crystal, symmetry, case, method, remark, effective mass of electrons [m0]
AlSnTe3, #162, -, r2SCAN+D3(BJ), doubtful, 0.11
CaF2, #225, -3% biaxial strain in the (110) plane, PBEsol, -, 0.55
Cs3KF4, #160, -, PBEsol, -, 0.45
KAsSeTe, #160, -, r2SCAN, -, 0.15